Calculated properties

- adatom on Ni(111), added Ni atom (originally bonded to 3 Ni) carrying 1 HCOO, 1.30 nm² cell: r2SCAN+rVV10 Bader charge of the Ni atom 0.41 e, total Bader charge of the ligands -0.67 e, outward displacement of the Ni atom 0.00 Å, length of the Ni atom's shortest bond to the surface 2.28 Å, number of the Ni atom's remaining bonds to the surface 3
- ordered In0.5Al0.5P (P-4m2), Ni_i defect: r2SCAN Bader charge of the Ni atom (defect charge +2) 0.42 e, Bader charge of the Ni atom (defect charge +1) 0.11 e, Bader charge of the Ni atom (defect charge 0) -0.16 e